Pt3IrGe2Si2 (Pm, monoclinic) | LDA | D(E) averaged from about 0.2 eV below to about 0.2 eV above EF: 0.253 states/eV per atom
Nb2CN (C2/m, monoclinic), -4.5% biaxial (001) strain at constant perpendicular cell length | GGA-PBE | nearest-neighbor distance averaged over all atoms: 2.118 Å | distance from nitrogen to the closest atom in its first coordination shell: 2.118 Å | longest center-to-vertex distance in the N coordination polyhedron: 2.267 Å
YCoGa5 (P4/mmm, tetragonal) | r²SCAN | D(E) averaged from about 0.2 eV below to about 0.2 eV above EF: 0.271 states/eV per atom
VSnPtSe6 (P3m1), +0.5% uniaxial strain along [11-20] | LDA | D(E) averaged from about 0.2 eV below to about 0.2 eV above EF: 0.382 states/eV per atom | spin polarisation in the vicinity of the Fermi level: 71.91 % | maximum local spin moment: 1.548 μ_B
CuZn2AlS4 (I-42m, tetragonal) | PW91 (remark: doubtful: it includes the strain energy of another functional's geometry) | formation energy per atom: -0.83 eV atom⁻¹
Sc4In3YN8 (Pm) | r²SCAN | hole effective mass (harmonic mean over directions): 0.628 m0
Mg2AuCu3 (R-3m, rhombohedral), (0001)-plane biaxial strain: +1.5% | GGA-PBE | D(E) averaged from about 0.2 eV below to about 0.2 eV above EF: 0.426 states/eV per atom | strain energy: 3.454 meV/atom | average in-plane stress (σxx + σyy)/2 (tensile > 0): 2.353 GPa
NaHgB2C2 (P-3m1, trigonal) | rVV10 (remark: doubtful: the cell is unstable against strain in DFT) | c11: 394.8 GPa | c12: 141.4 GPa | c13: 8.16 GPa | c33: 89.96 GPa | c44: -18.51 GPa